α-GaN, (Mn_Ga–Li_Ga) defect complex, charge 0, spin 1, about Cs symmetry, nucleus: Ga with 4 N at 1.93 to 2.01 Å, 3.2 Å from the atom with the most spin, mean of 2 alike
functional: PBEsol on HSE06 geometries
remark: the isotropic part lacks core polarization
⁶⁹Ga isotropic hyperfine coupling: 28.8 MHz
b(⁶⁹Ga) (axial hf term, A∥ = a + 2b): 2.54 MHz

zinc-blende GaP (F-43m), Au on Ga's site, charge +1, spin 3/2, about Td symmetry, nucleus: Ga with 4 P at 2.35 to 2.37 Å, 3.85 Å from the atom with the most spin, mean of 12 alike
functional: PBEsol on HSE06 geometries
remark: the ground state is unsure; a mean over unlike nuclei or directions; not a gapped ground state in this method; the isotropic part lacks core polarization
⁶⁹Ga isotropic hyperfine coupling: -0.84 MHz
b(⁶⁹Ga) (axial hf term, A∥ = a + 2b): 1.63 MHz

zincblende GaAs (F-43m, #216), (O_As–Ga_As) defect complex, charge 0, spin 1/2, about C1 symmetry, nucleus: Ga with 4 Ga at 2.37 to 2.50 Å, part of the defect and with the most spin
functional: PBEsol on HSE06 geometries
remark: the isotropic part lacks core polarization
⁶⁹Ga isotropic hyperfine coupling: -5.15 MHz
b(⁶⁹Ga) (axial hf term, A∥ = a + 2b): 62.7 MHz

beta-Ga2O3, (Va_O–Va_O) defect complex, charge +1, spin 1/2, on the O site with 3 Ga at a mean 1.91 Å and the O site with 3 Ga at a mean 1.87 Å, about C1 symmetry, nucleus: Ga with 4 O at 1.83 to 1.91 Å, 5.79 Å from the atom with the most spin
functional: PBEsol on HSE06 geometries
remark: this charge is never the stable one; the isotropic part lacks core polarization
⁶⁹Ga isotropic hyperfine coupling: 59.9 MHz
b(⁶⁹Ga) (axial hf term, A∥ = a + 2b): 1.72 MHz